First-principles data

## W2CrReO12 [No. 139]
PBE results
remark: doubtful: the cell and its end members may not have kept one structure
energy relative to the composition-weighted average of WReO6 and WCrO6 in their P4/mmm forms: -23.41 meV atom⁻¹